| crystal | symmetry | method | remark | result |
|---|---|---|---|---|
| Zr5TaSi4 | P4/m | r²SCAN+rVV10 | - | V/N 18 A^3/atom |
| double perovskite La2ZnIrO6 | - | DFT-r2SCAN | the crystal is unstable | O2 release energy 2.64 eV per molecule |
| tetragonal Cu2 Mg1 Sn1 Te4 | No. 121 | a search for surface states (r²SCAN) | a narrow gap among heavy atoms, without spin-orbit coupling | computed extent of unoccupied surface states into the band gap 0.00 eV; computed band gap narrowing due to occupied surface states 0.00 eV; computed energy range of the band gap covered by surface states 0.00 eV |
| K2TcBr4Cl2 | I4/mmm | r²SCAN+rVV10 | - | maximum atomic magnetic moment μ_max 2.06 μB; saturation magnetization 0.00 T; ferromagnetic stabilization energy relative to the lowest competing magnetic order -15 meV per magnetic atom |
| orthorhombic Au2 Ba1 In2(2 0 1) slab | No. 62 | DFT-r2SCAN | - | surface formation energy 0.7 J m-2 |
| cubic lutetium stannate | No. 227 | r²SCANh | - | V/N 12 A^3/atom |
| tetragonal In3 Te2 | No. 129 | r²SCAN+rVV10 | - | formation energy -0.3 eV per atom |
| cubic yttrium dodecaboride | No. 225 | r²SCAN+rVV10 | - | modulus of rigidity 213 GPa; Young's modulus 486 GPa |